{"compound": "SiF2(ads) on Ir(111)", "method": "rev-vdW-DF2", "remark": "this method missed its lab check", "adsorption energy ΔE_ads (exothermic negative) [eV]": -3.16, "formation energy (gas-phase references: HF, SiH4, H2) [eV]": -4.26}
{"compound": "CH3OH adsorbed on the (0001) face of ruthenium with an existing adlayer of 1.9 EtCp/nm²", "system": "periodic surface cell of 1.59 square nanometres", "method": "rev-vdW-DF2", "remark": "this method missed its lab check on clean surfaces", "adsorption energy ΔE_ads (exothermic negative) [eV]": -0.55}
{"compound": "SiMe4 adsorbed on amorphous SiO2 with 4.1 Si-CH3 per nm²", "system": "0.69 intact molecules per nm²", "method": "r²SCAN+rVV10", "remark": "not checked against measurements; one small patch, and a learned potential made the glass", "adsorbate binding energy Eb (more negative = stronger binding) [eV]": -0.36}
{"compound": "adsorbed AlBr3 on bare Cu(111)", "system": "1.14 intact molecules per nm²", "method": "rev-vdW-DF2", "remark": "the same calculation in r2SCAN+rVV10 missed its lab check; counts from the monomer, though the vapour can be largely dimers", "adsorbate binding energy Eb (more negative = stronger binding) [eV]": -1.61}
{"compound": "CF3CHO(ads) on Rh(211)", "method": "rev-vdW-DF2", "remark": "this method missed its lab check", "adsorption energy ΔE_ads (exothermic negative) [eV]": -1.56, "formation energy relative to H2O(g), CH4(g), HF(g) and H2(g) [eV]": 3.23}
{"compound": "adsorbed SiHI3 on Si-terminated NbSi2(10-12)", "method": "optB88-vdW//rev-vdW-DF2", "remark": "the same calculation in rev-vdW-DF2 missed its lab check; an adsorbate has partly split; some starts fell apart, so it may be short-lived", "adsorption energy ΔE_ads (exothermic negative) [eV]": -1.58, "formation energy (gas-phase references: HI, SiH4, H2) [eV]": -3.65}
{"compound": "CF4 on clean Cu2O(111)", "system": "0.81 intact molecules per nm²", "method": "ωB97M-V//r²SCAN+rVV10", "remark": "not checked against measurements; the surface is metastable, as it has a lower form", "adsorbate binding energy Eb (more negative = stronger binding) [eV]": -0.24}
{"compound": "SiHMe3 adsorbed on hydroxylated monoclinic HfO2(-111), with 2.3 terminal OH and 2.3 bridging OH per nm²", "system": "coverage 0.76 per nm², intact", "method": "ωB97M-V//r²SCAN+rVV10", "remark": "not checked against measurements", "adsorbate binding energy Eb (more negative = stronger binding) [eV]": -0.83}